DFT results

According to DFT-r2SCAN, La3O3(PO4) [C2/m] has a hole mass (at 2° from c) of 4.3 m_e, a hole mass (at 2° from the normal to the bc plane) of 7.6 m_e and a hole mass (along b) of 10 m_e.
At the DFT-r2SCAN level, Na₄ZnTeO₆ [C2] shows a hole mass (at 17° from [101]) of 8.5 m_e, a hole mass (along b) of 11 m_e and a hole mass (at 15° from [10−1]) of 14 m_e.
At the DFT-r2SCAN level, BaAgScS₃ [Pnma] shows a hole mass (along b) of 0.42 m_e, a hole mass (along c) of 1.6 m_e and a hole mass (along a) of 3.0 m_e.
At the r2SCAN+rVV10 level, InGaS2 [C2/c] shows a hole mass (at 15° from the normal to the bc plane) of 0.45 m_e, a hole mass (along b) of 0.47 m_e and a hole mass (at 15° from c) of 0.98 m_e.